Computed values

HfZrTaNb2N5 (Imm2)
functional: PET-OMat-S (machine-learned potential)
volume: 11.3 Å^3/atom